When Ni replacing Sn (NiSn) in rutile SnO2 [P42/mnm] (charge -2, spin 1, about D2h symmetry, nucleus: O with 2 Sn at 2.01 Å and 1 Ni at 2.08 Å, 2.08 Å from the atom with the most spin, mean of 2 alike) is calculated with DD-PBE0 on HSE06 geometries, the isotropic ¹⁷O hyperfine constant A_iso is -27.7 MHz, the anisotropic part b of the ¹⁷O hyperfine interaction (A∥ = a_iso + 2b) is -2.98 MHz, the e²qQ/h for ¹⁷O is 6.49 MHz and the net spin within the atom's Voronoi cell is 0.028 electrons.
When an O atom (of a hydroxyl; neighbours Zn at 2.04 Å (which has 4 O), In at 2.25 Å (6 O), In at 2.37 Å (6 O); H at 0.969 Å; 0.97 Å from the defect) at interstitial H (charge +1; as a hydroxyl; nearest metals Zn at 2.3 Å, Zn at 2.3 Å, In at 2.5 Å, In at 2.6 Å and In at 2.7 Å) in amorphous In-Zn mixed oxide with a molar In-to-Zn ratio of 5:1 is calculated with r2SCAN with a full core hole (remark: such values missed their lab check; a learned potential made the glass), the defect-induced shift of the same atom's O K-edge onset is 1.81 eV and the O K-edge NEXAFS centroid shift referenced to the same atom without the defect is 0.88 eV.
We ran HSE06 on r2SCAN geometries on an In atom (bonded to 5 O; to 6 O without the defect; 2.51 Å from the defect) at an O vacancy holding one H (charge +1; as H on metal; the missing O was bonded to 3 In; nearest metals In at 2.1 Å, In at 2.3 Å, In at 2.5 Å, In at 3.1 Å and In at 3.2 Å) in amorphous indium gallium zinc oxide with an atomic ratio of In:Ga:Zn = 4:1:1 (remark: such values missed their lab check, which had only other elements; a learned potential made the glass) and found that its C_Q (e²qQ/h) of ¹¹⁵In is 110 MHz.
We ran r2SCAN on HSE06 geometries on Ca on Al's site next to F on O's site in alpha-Al2O3 [R-3c] (charge +2, spin 1, about C1 symmetry, nucleus: O with 4 Al at 1.88 to 2.15 Å and 1 O at 2.13 Å, with the most spin) and found that its e²qQ/h for ¹⁷O is -7.22 MHz and its net spin within the atom's Voronoi cell is 0.435 electrons.
When the gas-phase dissociative ionization e⁻ + NbCl5(SMe2) → NbCl5 + Me2S⁺ + 2 e⁻ is calculated with PBE0-D3(BJ)//ωB97X-D3(BJ) (remark: not checked against measurements), the reaction threshold energy from thermochemistry at 0 K is 9.33 eV.
When an O atom (bonded to 4 In at 2.10 to 2.46 Å) in amorphous In-Ga-Zn oxide (In:Ga:Zn = 3:1:1) (defect-free, quenched sample 6) is calculated with LAK on r2SCAN geometries (remark: such values missed their lab check; a learned potential made the glass), the ¹⁷O C_Q is 2.38 MHz.
When an O atom (bonded to 2 In and 1 Ga; 2.47 Å from the defect) at an O vacancy (charge +2; the missing O was bonded to 2 In and 1 Ga; nearest metals Ga at 2.2 Å, In at 2.5 Å, Ga at 2.5 Å, In at 2.9 Å and In at 3.5 Å) in amorphous In-Ga mixed oxide with a molar In-to-Ga ratio of 1:2 is calculated with LAK on r2SCAN geometries (remark: such values missed their lab check; a learned potential made the glass), the ¹⁷O C_Q is 5.30 MHz.
We ran r2SCAN meta-GGA on Pd replacing Ga (PdGa) in monoclinic Ga2O3 (on Ga bonded to 6 O at 2.00 Å on average, magnetization 1 μB per cell at charge 0 and 2 μB per cell at charge -1) (remark: the host also self-traps holes; such barriers missed their lab check, and real ones can be far lower) and found that its Marcus barrier for valence-band hole capture by the -1 charge state is 0.40 eV.
We ran HSE06 hybrid DFT on Al replacing Ge (AlGe) in α-quartz GeO2 (charge state 0, total spin 1/2, approximate point group C1) (remark: HSE06, which gave the structure, may spread the hole too far) and found that its total aluminum spin population is -0.01 electrons, its total germanium spin population is -0.01 electrons and its total oxygen spin population is 1.02 electrons.
We ran HISS on a Si dangling bond (backed by three Si, a centre of the Pb family) with added H near the interface of SiO2 on a Si(001) substrate (model #2) (1.3 Å from interface 2 on the Si side) (remark: one site in one model; shallow levels aren't counted; a lower structure may be missing) and found that its defect charge stable across the Si bandgap is 0.00 e.
We ran r2SCAN meta-GGA on polar orthorhombic (Pca21) ZrO2 with uncompensated vacancies on 3.12% of the O sites ((001) film at 0% biaxial strain, Zr32O62 cell, uniform polarization reversal through the tetragonal structure) (remark: not checked against measurements) and found that its ΔE_sw (switching barrier) is 43.4 meV per formula unit, its energy of the switched state relative to the initial state, with the dopant sites unchanged is 0.1 meV per formula unit and its half the switched polarization along c is 53.7 μC/cm2.
When Cl⁺ fragment ion production via e⁻ + HfCl4(PH3) → HfCl3(PH3) + Cl⁺ + 2e⁻ in the gas phase is calculated with CCSD(T)//ωB97X-D3(BJ) (remark: not checked against measurements), the reaction threshold energy from thermochemistry at 0 K is 17.99 eV.